Compound  Case  Functional  Remark  Result
low-density amorphous InGaZnO₄ (5.24 g/cm³)  O atom (neighbours Ga at 1.88 Å (which has 5 O), Zn at 1.88 Å (3 O), In at 2.13 Å (5 O); 2.53 Å from the defect) at an O vacancy holding two H (charge +1; as two H on metals; the missing O was bonded to 2 Ga and 2 Zn; nearest metals Ga at 1.8 Å, Zn at 2.1 Å, Ga at 2.7 Å, Zn at 3.0 Å and Zn at 3.6 Å)  DFT-r2SCAN  a learned potential made the glass; the structure isn't a minimum in HSE06; this form is never the stable one in HSE06  atomic s spin population ρs in the PAW sphere 0.005 electrons; np↑ − np↓ within the atomic PAW sphere 0.157 electrons
a-InGaZnO (In:Ga:Zn = 1:3:2)  O atom (neighbours Ga at 1.89 Å (which has 4 O), Ga at 1.95 Å (3 O), In at 2.24 Å (6 O), In at 2.32 Å (6 O); 3.28 Å from the defect) at an O vacancy holding one H (charge 0; as H on metal; the missing O was bonded to 2 Ga and 1 Zn; nearest metals Ga at 1.7 Å, Zn at 1.9 Å, Ga at 1.9 Å, Ga at 2.9 Å and Zn at 3.5 Å)  DFT-r2SCAN  a learned potential made the glass; this form is never the stable one in HSE06  atomic s spin population ρs in the PAW sphere 0.008 electrons; np↑ − np↓ within the atomic PAW sphere 0.058 electrons
amorphous Ga-Zn oxide (Ga:Zn = 1:1)  Ga atom (neighbours O at 1.78, 1.86, 1.90 and 1.91 Å; nearest metal Ga at 2.76 Å; 4.15 Å from the defect) at an O vacancy (charge +1; the missing O was bonded to 1 Ga and 3 Zn; nearest metals Zn at 1.9 Å, Zn at 1.9 Å, Ga at 2.0 Å, Zn at 2.1 Å and Zn at 3.7 Å)  HSE06 on r²SCAN geometries  a learned potential made the glass; this form is never the stable one in HSE06  atomic s spin population ρs in the PAW sphere 0.007 electrons; np↑ − np↓ within the atomic PAW sphere 0.007 electrons; d-orbital spin population in the atom's PAW sphere 0.001 electrons
a-InGaZnO (In:Ga:Zn = 1:3:6)  H atom (neighbours Zn at 1.70 Å (which has 3 O), Zn at 1.71 Å (3 O); nearest O at 2.73 and 2.79 Å) at an O vacancy holding one H (charge 0; as H on metal; the missing O was bonded to 4 Zn; nearest metals Zn at 2.0 Å, Zn at 2.0 Å, Zn at 2.0 Å, Zn at 2.2 Å and Zn at 3.2 Å)  LAK on r²SCAN geometries  a learned potential made the glass; it may ionize in a larger cell; this form is never the stable one in HSE06  atomic s spin population ρs in the PAW sphere 0.027 electrons
amorphous oxide of In and Zn in the atomic ratio 1:2  Zn atom (neighbours O at 1.93, 1.96 and 2.00 Å; nearest metal Zn at 2.86 Å; 1.95 Å from the defect) at an O vacancy holding one H (charge 0; as H on metal; the missing O was bonded to 1 In and 3 Zn; nearest metals In at 1.9 Å, Zn at 1.9 Å, In at 2.4 Å, In at 2.6 Å and Zn at 3.2 Å)  DFT-r2SCAN  a learned potential made the glass; it may ionize in a larger cell; this form is never the stable one in HSE06  atomic s spin population ρs in the PAW sphere 0.047 electrons; np↑ − np↓ within the atomic PAW sphere 0.043 electrons; d-orbital spin population in the atom's PAW sphere 0.001 electrons